With r²SCAN, we obtain for the C_Si defect in beta-silicon nitride (charge -2, C1 symmetry, local vibrational mode: the highest of 2 found about its light atoms, mainly a stretch of N-C, in a phonon gap) (remark: its lab check passed, but had no case like this; the defect has a further local mode, which wasn't calculated) a harmonic wavenumber ν̃ of 821 cm^-1, a harmonic vibrational wavenumber after ¹²C → ¹³C isotopic substitution of the defect's C of 817 cm^-1 and a mode wavenumber in the harmonic approximation (one N 1.53 Å from the defect's C labelled as ¹⁵N rather than ¹⁴N) of 813 cm^-1. With r²SCAN, we obtain for the C_Si-C_O complex in quartz (silica) in P3221, trigonal (charge +2, C1 symmetry, local vibrational mode: the 3rd highest of 4) (remark: its lab check passed, but had no case like this) a harmonic wavenumber ν̃ of 1455 cm^-1 and an ω_harm (both defect ¹²C → ¹³C) of 1425 cm^-1. With r²SCAN, we obtain for the H_i-Cl_C complex in 4H-silicon carbide (4H polytype, charge +2, Cs symmetry, local vibrational mode: the 2nd highest of 3, a bend or wag of H across its bond to Si) (remark: the structure may be metastable in r2SCAN) a harmonic wavenumber ν̃ of 1401 cm^-1 and a harmonic frequency with the defect's H replaced by D of 1038 cm^-1. Calculations on a gain peak (mostly the symmetric Ge-H stretch of GeH2 bonded to Ge) in the infrared difference spectrum (after less before, reacting groups only, field normal to the surface, 20 cm-1 line width) of the step Ge2H6(g) → Ge2H5* + H* (at neighbouring atoms of two dimers in one row (bare Si and bare Si)) on bare Si(001) slab with the (2×1) reconstruction (2.4 nm² cell) with r2SCAN+rVV10 (remark: the product may have lower forms) yield a band position (harmonic approximation) of 2137 cm^-1.